DFT results

At the HSE06 on r2SCAN geometries level, an O atom (bonded to 2 In and 2 Ga; 2.35 Å from the defect) at interstitial H (charge -1; as a hydroxyl; nearest metals Ga at 2.4 Å, Ga at 2.4 Å, Ga at 2.5 Å, In at 2.7 Å and In at 2.9 Å) in amorphous mixed oxide of indium, gallium and zinc in the atomic proportions 1:4:1 (remark: such values missed their lab check; a learned potential made the glass; metals trap two of the electrons, and in HSE06 such forms are almost never as stable as charge +1; includes a lasting rearrangement of the glass) shows a ¹⁷O NMR quadrupolar coupling parameter C_Q of 1.91 MHz.
According to r2SCAN, an O atom (bonded to 2 In and 1 Ga; 2.72 Å from the defect) at an O vacancy holding two H (charge 0; as two H on metals; the missing O was bonded to 2 In and 1 Ga; nearest metals Ga at 1.8 Å, In at 2.1 Å, In at 2.4 Å, Ga at 3.4 Å and Zn at 3.5 Å) in amorphous mixed oxide of indium, gallium and zinc in the atomic proportions 3:1:2 (remark: such values missed their lab check; a learned potential made the glass) has a ¹⁷O NMR quadrupolar coupling parameter C_Q of 2.88 MHz and an asymmetry parameter η of the electric field gradient tensor of 0.86.
At the r2SCAN ΔSCF level, a Zn atom (neighbours O at 1.91, 1.96 and 1.99 Å; H at 1.69 Å; nearest metal Zn at 2.87 Å; 1.69 Å from the defect) at interstitial H (charge -1; as H on metal; nearest metals Zn at 1.7 Å, Zn at 1.7 Å, Zn at 2.7 Å, In at 2.9 Å and Zn at 3.0 Å) in amorphous mixed oxide of indium, gallium and zinc in the atomic proportions 1:1:2 (remark: not checked against measurements; a learned potential made the glass; usually not the lowest form at this charge; without the cell's charged background, about 0.2 eV higher per unit of positive charge) shows a ΔEB(Zn 2p) with respect to the pristine-film Zn average of -0.09 eV.
According to r2SCAN + transition-state theory, interstitial H in amorphous In-Zn oxide (In:Zn = 5:1) (174-atom sample no. 3) (remark: a learned potential made the glass; the activation energy is too high, to judge by measurements; corrected for the glass's own relaxation) has an Ea of defect diffusion in charge state +1, 100–400 °C of 0.98 eV and a base-10 logarithm of the diffusivity prefactor D0 in cm²/s in the +1 charge state, 100–400 °C of -2.0.
According to B2GP-PLYP-D3(BJ)//ωB97X-D3(BJ), the gas-phase ion-pair formation e⁻ + Co(MeCp) → Co⁺ + MeCp⁻ + e⁻ (remark: not checked against measurements) has a 0 K thermochemical threshold energy of 8.61 eV.
At the r2SCAN level, wurtzite Ga0.75Sc0.25N with 8.33% Gd on the cation sublattice (stress-free, one quasi-random Ga32Sc12Gd4N48 cell, single domain) (remark: the same calculation in r2SCAN+rVV10 missed its lab check) shows a d33 piezoelectric coefficient of 12.9 pm/V, a d31 piezoelectric coefficient of -5.0 pm/V, a d15 piezoelectric coefficient of -3.7 pm/V and a d33,f piezo coefficient of a clamped thin film (c-axis direction) of 7.78 pm/V.
According to RPBE//rev-vdW-DF2, the splitting of adsorbed SiBr3N(CH3)2 into adsorbed SiBr2N(CH3)2 and one bromine adatom on the silicon-terminated (210) face of TiSi (axis lengths b < c < a) (remark: the saddle is mainly another motion than the bond's breaking) has a saddle-point energy with respect to the gaseous reactant of 0.82 eV.
According to r2SCAN, the Cl_Cu substitution at the CSL Σ5 (310)[001] symmetric tilt boundary in θ CuAl2 (one solute atom per 0.91 nm²) (remark: not checked against measurements; the solute relaxes over 1 Å off that site) has a minimum segregation energy over all sites, relative to a substitutional site in bulk CuAl2 (negative if bound) of -0.62 eV.
At the r2SCAN level, the vacancy Frank partial in SiC (F-43m) (Burgers vector 1/3⟨111⟩, line along ⟨110⟩, fault plane (111), lowest core structure found, dipole array with cores 13 Å apart) (remark: not checked against measurements; the cell has little or no gap, so it may not be converged) shows a d_min(Si-C) at the Si core of 1.82 Å, a length of the most extended silicon–carbon bond at the silicon core of 2.11 Å, a shortest Si–Si bond in the Si dislocation core of 2.36 Å and a longest Si–Si bond length in the Si dislocation core of 2.47 Å.
At the r2SCAN level, Mn substituting for Ti at the (011) twin boundary in C54 TiSi2 (0.88 solute atoms per nm², with a the shortest axis and c the longest) (remark: the solute's site lies off the boundary plane; the functionals differ on the solute's moment) shows a manganese solute magnetic moment of 2.24 μB.
According to r2SCAN-D4//ωB97X-D3(BJ), the gas-phase DEA reaction CrO2Br + e⁻ → CrOBr + O⁻ (remark: not checked against measurements; the double hybrid and the other functionals disagree) has a 0 K thermochemical threshold energy of 3.65 eV.
According to CCSD(T)//ωB97X-D3(BJ), gaseous TiCl(NMe2) (name: chloro(dimethylamido)titanium) (remark: not checked against measurements; a ground state's spin is unsure; spin-contaminated) has an electron affinity (adiabatic) of 0.80 eV and an anion vertical electron detachment energy (VEDE) of 0.87 eV.
According to HSE06 on r2SCAN geometries, a Zn atom (bonded to 4 O at 1.93 to 2.06 Å) in amorphous InGaZnO4 (defect-free, quenched sample 8) (remark: such values missed their lab check; a learned potential made the glass; the sign means little, as η is near 1) has a ⁶⁷Zn NQCC (C_Q) of 26.5 MHz.
According to r2SCAN, cleavage along a (0001) plane decorated with H interstitials in Ru (P6_3/mmc) (15.79 H per nm² or 1 per primitive cell of the plane, neutral cell, cut between atomic planes 2.13 Å apart) has an E_seg per H atom (bulk → relaxed cleavage surface, negative values weaken cohesion) of -0.90 eV and a change in relaxed work of separation ΔW_sep/W_sep,0 relative to the pure crystal of -40.4 %.
At the r2SCAN+rVV10 level, Sn-alloyed polar Pca2₁ HfO2 with Sn on 3.12% of cation sites (stress-free, one quasi-random Hf31SnO64 cell) (remark: not checked against measurements) shows a lattice parameter a of 5.233 Å, a b-axis lattice constant of 5.017 Å and a c-axis length of 5.044 Å.
At the r2SCAN+rVV10 level, the reaction C11H19O2* + H2 → Hthd + H* at a full inhibitor layer of 2,2,6,6-tetramethyl-3,5-heptanedione (enol) (bound by Hthd → C11H19O2* + ½ H2; 1.3 per nm²) on bare copper(111) (1.48 nm² cell) (remark: this method missed its lab check on layers' densities and losses) shows a surface reaction barrier starting from the adsorbed state of 0.45 eV, an apparent activation energy relative to the separated reactants of 0.43 eV, a final-state energy with products adsorbed, relative to reactants at infinite separation of -0.60 eV, an E(separated products) − E(separated reactants) of 0.49 eV and an energy of desorption of the volatile product of 1.09 eV.